First-principles data

| crystal | system | functional | remark | result |
|---|---|---|---|---|
| SiH3(NiPr2) on the hydroxylated (001) facet of monoclinic-phase HfO2 bearing 7.6 bridging OH nm⁻² | coverage 0.95 × 10¹⁴ cm⁻², molecular state | RPBE-D3//r²SCAN+rVV10 | not checked against measurements | adsorption energy (negative if bound) -0.70 eV |
| SiH4 on the Si-terminated (111) surface of CoSi2 precovered with 5.4 Co/nm² | 1.12 nm² of surface per periodic cell | optB88-vdW//rev-vdW-DF2 | the same calculation in rev-vdW-DF2 missed its lab check on clean surfaces; an adsorbed state may be short-lived; it may split as it lands | adsorption energy (negative if bound) -1.67 eV |
| Hf(NMe2)4 adsorbed on bare WC(0001), ending in W | coverage 1.14 per nm², intact | vdW-DF2 | the same calculation in r2SCAN+rVV10 missed its lab check; at best metastable, as a reacted form is lower in r2SCAN+rVV10 | adsorption energy (negative if bound) -2.01 eV |
| SiH3F–NiSi(010) adsorption system (nickel/silicon surface termination, Miller indices in the b < a < c setting) | - | RPBE//rev-vdW-DF2 | the same calculation in rev-vdW-DF2 missed its lab check | adsorption energy (negative if bound) -0.30 eV; formation energy (against HF(g), SiH4(g) and H2(g)) -1.28 eV |
| MoCl5 on bare beta-Ga2O3(010) | coverage 0.73 × 10¹⁴ cm⁻², molecular state | HSE06-D3//r²SCAN+rVV10 | not checked against measurements; partly dissociated, with a bond stretched by over 18%; the gap nearly closes, so it's sensitive to the cell and method; the surface is metastable, as it has a lower form; at best metastable, as a reacted form is lower in r2SCAN+rVV10; a bond of the surface opens | adsorption energy (negative if bound) -4.02 eV |
| C2H6 on bare hex-La2O3(0001) | coverage 0.83 × 10¹⁴ cm⁻², molecular state | rev-vdW-DF2//r²SCAN+rVV10 | - | adsorption energy (negative if bound) -0.22 eV |
| TaI5 on the Si-terminated (10-12) surface of TaSi2 precovered with 7.9 Cl/nm² | 1.53 nm² of surface per periodic cell | optB88-vdW//rev-vdW-DF2 | the same calculation in rev-vdW-DF2 missed its lab check on clean surfaces; the surface itself rearranges; the layer rearranges into a lower form than its reference; an adsorbed state may be short-lived; may include a further rebuilding of the surface | adsorption energy (negative if bound) -0.80 eV |
| NO on Cl-precovered Rh(111) (6.0 Cl/nm²) | 1.01 nm² of surface per periodic cell | RPBE//rev-vdW-DF2 | the same calculation in rev-vdW-DF2 missed its lab check on clean surfaces | adsorption energy (negative if bound) -1.54 eV; change in adsorption energy from the clean surface (positive if weaker) 0.47 eV |